At the r2SCAN level, Ni2PaB2C [I4/mmm] shows a mass density of 9.77 g/cm^3, a formation energy ΔEcp relative to the most competing phases of 0 meV atom⁻¹, an energy of cohesion of 6.47 eV atom⁻¹ and a Fermi-level density of states of 0.63 per eV per atom.

At the r²SCAN+U level, InNiCsF6 [F-43m] shows a mass density of 4.85 g/cm^3.

At the r2SCAN level, Bi2YbO4Cl [P4/mmm] shows a mass density of 8.71 g/cm^3, a formation energy ΔEcp relative to the most competing phases of -77 meV atom⁻¹ and an energy of cohesion of 4.51 eV atom⁻¹.

According to r²SCAN+U, NiSr3BaO5 [R3m] has a mass density of 5.62 g/cm^3 and a formation energy ΔEcp relative to the most competing phases of 141 meV atom⁻¹.